First-principles data

## monoclinic ordered Ba0.5Ca0.5Cu4P2 (No. 12), +0.75% (100) biaxial strain
PBEsol results
density of states within about 0.4 eV of the Fermi energy: 0.351 states/eV per atom
E(ε) − E(0): 0.729 meV atom⁻¹
mean in-plane stress (negative in compression): 1.158 GPa

## tetragonal Ti12Cu3Ni (No. 139), under uniaxial strain of -1% in the [110] direction
HSE06 results
density of states within about 0.4 eV of the Fermi energy: 0.685 states/eV per atom
E(ε) − E(0): 0.539 meV atom⁻¹
uniaxial stress (tension positive): -1.185 GPa

## SnGe11 (C222), -1% biaxial strain in the (010) plane
PBEsol results
density of states within about 0.4 eV of the Fermi energy: 0.049 states/eV per atom
E(ε) − E(0): 1.823 meV atom⁻¹
mean in-plane stress (negative in compression): -1.198 GPa

## V2Sn3S3Se7 (P3m1), on the lattice of V2Pt3S3Se7
vdW-DF-C09 results
density of states within about 0.4 eV of the Fermi energy: 0.421 states/eV per atom
spin polarisation near the Fermi level: 67.51 %
maximum atom-resolved spin moment: 1.388 μ_B